First-principles data

CsK2Bi [Fm-3m] by r2SCAN+rVV10 → bulk modulus 14 GPa
LiCrTe2 [P-3m1] by DFT (PBE) → density 5.59 g/cm³, energy above competing phases -8 meV/atom, cohesive energy 3.16 eV/atom